| formula | symmetry | case | functional | result |
|---|---|---|---|---|
| triclinic Cs2SbSnH | No. 2 | - | DFT-LDA | calculated largest energy gap near the Fermi level 0.327 eV; calculated occupied-unoccupied gap 0.327 eV |
| tetragonal NiAg2Cu4 | No. 107 | (100) surface plane, 5.5 Å film | DFT-LDA | calculated bandgap 0.0 eV |